Crystal; System; Theory; Remark; Shortest manganese-molybdenum distance [Å]; Minimum Mn–Mn separation [Å]; QTAIM (Bader) atomic charge of the Mn solute [e]; GB expansion along the plane normal, referenced to the clean GB [Å]
manganese at a Σ7 (321)[-111] symmetrical tilt grain boundary in body-centered cubic molybdenum; on Mo sites, solute coverage 5.38 atoms/nm²; r²SCAN; the solute changed the boundary's structure; 2.40; 2.73; -0.12; -0.27